CuAlCOCl$_4$ in P$\bar{1}$, no. 2, [100] axis strained uniaxially by -0.5% by r²SCAN+D3(BJ) => strain energy 0.000 meV per atom, applied uniaxial stress (σ > 0 for tension) -0.088 GPa
CsYIn$_2$I$_4$Br$_2$ in P1, no. 1, [001] axis strained uniaxially by +2% by PET-OMat-S (machine-learned potential) => strain energy 0.351 meV per atom, applied uniaxial stress (σ > 0 for tension) 0.124 GPa
ordered Ga$_{0.2}$Al$_{0.8}$P in I$\bar{4}$, no. 82, (110) biaxial strain, ε = -0.5% by PBEsol => strain energy 0.493 meV per atom, mean in-plane stress σ$_∥$ (positive = tensile) -0.777 GPa
scheelite-type lutetium orthovanadate, ε$_{biax}$ = +2.4% in the (110) plane, all other strains zero by PBEsol => strain energy 13.55 meV per atom, mean in-plane stress σ$_∥$ (positive = tensile) 7.632 GPa
CdHg2ZnS4 in Cm, -0.5% uniaxial strain along [100] by PET-OMat-S (machine-learned potential) => strain energy 0.138 meV per atom, applied uniaxial stress (σ > 0 for tension) -0.356 GPa
Al$_3$NP$_2$ in P3m1, no. 156, (0001) biaxial strain, ε = -3% by PBEsol => strain energy 19.93 meV per atom, mean in-plane stress σ$_∥$ (positive = tensile) -6.591 GPa
LuScAu$_2$O$_6$ in P2/m, no. 10, (100) biaxial strain, ε = +1.5% by mBEEF => strain energy 5.503 meV per atom, mean in-plane stress σ$_∥$ (positive = tensile) 4.322 GPa
wolframite-type ScNbO4 in P2/c, +2% uniaxial strain along [001] by r²SCAN+SOC => strain energy 3.124 meV per atom, applied uniaxial stress (σ > 0 for tension) 4.339 GPa
ordered In$_{0.8}$Ga$_{0.2}$P$_{0.6}$As$_{0.4}$ in R3m, no. 160, uniaxial strain ∥ [11$\bar{2}$0]: +3%, transverse dimensions constant by r2SCAN => strain energy 7.937 meV per atom, applied uniaxial stress (σ > 0 for tension) 3.207 GPa
Cu$_3$Ni$_3$Sn$_2$ in Fmmm, no. 69, (100) biaxial strain, ε = +3% by PET-OMat-S (machine-learned potential) => strain energy 7.234 meV per atom, mean in-plane stress σ$_∥$ (positive = tensile) 2.818 GPa
lutetium nickel borocarbide in I4/mmm, no. 139, [001] axis strained uniaxially by +1% by PET-MAD-S 1.6 (machine-learned potential) => strain energy 0.711 meV per atom, applied uniaxial stress (σ > 0 for tension) 2.241 GPa
TaTe4 in P4/mcc, +1.6% uniaxial strain along [001], other dimensions held by r2SCAN => strain energy 2.414 meV per atom, applied uniaxial stress (σ > 0 for tension) 1.558 GPa
Cu$_3$AsS$_4$ in P$\bar{4}$3m, no. 215, (001) biaxial strain, ε = +1.6% by PET-OMAD-S (machine-learned potential) => strain energy 2.117 meV per atom, mean in-plane stress σ$_∥$ (positive = tensile) 1.167 GPa
ordered Mg$_{0.75}$Cd$_{0.25}$O in Pmmm, no. 47, [100] axis strained uniaxially by -0.75% by r2SCAN => strain energy 0.486 meV per atom, applied uniaxial stress (σ > 0 for tension) -2.007 GPa
Sc2InGaN4 in Cmmm, +3.6% biaxial strain in the (100) plane, other dimensions held by PET-MAD-S 1.6+D3(BJ) (machine-learned potential) => strain energy 42.63 meV per atom, mean in-plane stress σ$_∥$ (positive = tensile) 15.72 GPa
MgZrIrIn in F$\bar{4}$3m, no. 216, [110] axis strained uniaxially by -1.5% by r2SCAN => strain energy 1.777 meV per atom, applied uniaxial stress (σ > 0 for tension) -2.092 GPa
Ag$_3$NbS$_2$TeSe in Cm, no. 8, (001) biaxial strain, ε = -2% by SevenNet-0 (machine-learned potential) => strain energy 3.038 meV per atom, mean in-plane stress σ$_∥$ (positive = tensile) -0.810 GPa
magnesium cyanamide in R$\bar{3}$m, no. 166, (11$\bar{2}$0) biaxial strain, ε = +0.5% by PBEsol => strain energy 0.394 meV per atom, mean in-plane stress σ$_∥$ (positive = tensile) 1.415 GPa
TiMo$_7$ in P4/mmm, no. 123, (001) biaxial strain, ε = -1% by PET-OMat-S (machine-learned potential) => strain energy 4.339 meV per atom, mean in-plane stress σ$_∥$ (positive = tensile) -4.474 GPa
Fr₂AgGaF₆ in #225, (111)-plane biaxial strain: +0.75% by PBEsol => strain energy 0.423 meV per atom, mean in-plane stress σ$_∥$ (positive = tensile) 0.513 GPa
ordered In$_{0.5}$Ga$_{0.5}$As$_{0.75}$Sb$_{0.25}$ in P3m1, no. 156, [1$\bar{1}$00] axis strained uniaxially by +1.6% by LDA => strain energy 1.602 meV per atom, applied uniaxial stress (σ > 0 for tension) 1.230 GPa
Ag$_3$Tl$_2$BiO$_6$ in C2/m, no. 12, (100) biaxial strain, ε = -0.8% by vdW-DF-cx => strain energy 0.397 meV per atom, mean in-plane stress σ$_∥$ (positive = tensile) -0.459 GPa
Cu2ZnSnS4 in I-4, +3% uniaxial strain along [001] by r2SCAN => strain energy 3.058 meV per atom, applied uniaxial stress (σ > 0 for tension) 1.706 GPa
ordered Si$_{0.5}$Ge$_{0.5}$ in Pmma, no. 51, (010) biaxial strain, ε = +1.5% by r2SCAN => strain energy 5.544 meV per atom, mean in-plane stress σ$_∥$ (positive = tensile) 2.881 GPa